Simulation summary

crystal & space group & system & observed & functional & remark & result \\
\hline
MgBe3Te4 & P63mc & - & - & DFT-HSE06 & - & theoretical smallest direct band-gap energy E_g,dir 3.00 eV \\
sulvanite-type TaCu3Te4 & - & - & - & r2SCAN+rVV10 & - & crystal density 7.13 g/cm³; energy relative to competing phases -70 meV/atom; atomization energy per atom 4.14 eV/atom \\
C-type Gd2O3 & - & - & - & DFT-r2SCAN & the magnetic order is undecided & total magnetic moment per atom 0.00 Bohr magnetons per atom \\
wurtzite AlAs & P63mc & - & AlAs (F-43m): smallest direct gap = 3.13 eV & DFT-HSE06 & - & theoretical smallest direct band-gap energy E_g,dir 2.53 eV \\
Re2Mn4Fe8Si4Bi5 & No. 65 & face: (1 1 1) & - & r2SCAN, with faces that a learned potential relaxed and DFT didn't & - & E_form of a 5 nm particle from MLFF-relaxed slabs not re-relaxed in DFT 0.238 eV/atom \\
MgTi3C2N2 & I4/mmm & - & - & DFT-r2SCAN & - & theoretical VBM–CBM gap 0.00 eV \\
WFe2MgSr6O14 & No. 5 & - & - & r2SCAN+U & the magnetic order is undecided & maximum local magnetic moment 3.68 μB; magnetisation μ_0M 0.30 T; energy of the lowest non-ferromagnetic order relative to the ferromagnetic state 0.0 meV per magnetic atom \\
HgZn8OHSe8Cl & No. 11 & - & - & HSE06+D3 & - & total magnetic moment per atom 0.00 Bohr magnetons per atom \\
Ga2In4O9 & No. 12 & - & - & DFT-HSE06 & - & theoretical VBM–CBM gap 3.01 eV \\
Tc2Mo2C3 & No. 194 & (10-12) face & - & DFT-PBEsol & - & surface energy σ 3.53 J/m^2 \\
PdMo & No. 164 & (0001) face, sites: 1 & - & RPA, on RPBE's structures & - & E_ads(O) from the RPA 1.66 eV; E_ads^RPA(OH) 0.38 eV; E_ads(O) − E_ads(OH) (RPA) 1.28 eV \\
BiLaCaSrO6 & No. 7 & (001) face & - & DFT-r2SCAN & may be polar & surface energy σ 1.25 J/m^2 \\